Within HSE06 on r2SCAN geometries, an O atom (bonded to 1 Ga and 3 Zn; 3.99 Å from the defect) at an O vacancy holding one H (charge -1; as H on metal; the missing O was bonded to 1 Ga and 2 Zn; nearest metals Zn at 1.5 Å, Zn at 2.1 Å, Ga at 2.7 Å, Ga at 2.9 Å and Ga at 3.4 Å) in amorphous Ga-Zn mixed oxide with a molar Ga-to-Zn ratio of 1:1 (remark: such values missed their lab check; a learned potential made the glass; metals trap two of the electrons) is found to have a ¹⁷O NMR quadrupolar coupling parameter C_Q of 4.24 MHz.
Within HSE06 on r2SCAN geometries, an O atom (bonded to 1 In and 2 Ga; 2.84 Å from the defect) at interstitial H (charge +1; as a hydroxyl; nearest metals Ga at 2.3 Å, In at 2.4 Å, In at 2.6 Å, Ga at 2.7 Å and In at 2.9 Å) in amorphous In-Ga mixed oxide with a molar In-to-Ga ratio of 1:2 (remark: such values missed their lab check; a learned potential made the glass) is found to have a ¹⁷O NMR quadrupolar coupling parameter C_Q of 5.88 MHz.
Within HSE06 on r2SCAN geometries, an O atom (neighbours Zn at 2.00 Å (which has 4 O), In at 2.09 Å (4 O), Zn at 2.11 Å (4 O), In at 2.30 Å (6 O); 2.69 Å from the defect) at an O vacancy (charge +2; the missing O was bonded to 2 In and 2 Zn; nearest metals Zn at 2.1 Å, In at 2.2 Å, In at 2.3 Å, Zn at 2.4 Å and Zn at 3.2 Å) in amorphous In-Ga-Zn-O (In:Ga:Zn = 5:1:6) (remark: such values missed their lab check; a learned potential made the glass; the sign means little, as η is near 1) is found to have a ¹⁷O NMR quadrupolar coupling parameter C_Q of 3.21 MHz and a quadrupolar asymmetry parameter η_Q of 0.87.
Within HSE06 on r2SCAN geometries, an O atom (bonded to 3 Ga at 1.83 to 2.22 Å) in amorphous In-Ga mixed oxide with a molar In-to-Ga ratio of 2:1 (defect-free, quenched sample 6) (remark: such values missed their lab check; a learned potential made the glass) is found to have a ¹⁷O NMR quadrupolar coupling parameter C_Q of 5.41 MHz.